Simulation summary

At the detailed balance with unit sticking on rev-vdW-DF2 level, Zn(N(CH3)2)(C2H5) adsorbed on Mo(110) (remark: this method missed its lab check on binding energies) shows a desorption rate constant at 200 °C, log10(k/s⁻¹) of -10.5, a desorption rate constant at 300 °C, log10(k/s⁻¹) of -5.7 and a desorption rate constant at 400 °C, log10(k/s⁻¹) of -2.3.